formula & space group & functional & remark & mixing enthalpy with respect to P4/mmm Y3PtAg2 and P4/mmm Y3PdAg2 [meV/atom] \\
\hline
tetragonal Y6PdPtAg4 & I4/mmm, No. 139 & DFT-LDA & doubtful: it includes the strain energy of another functional's geometry & -3.497 \\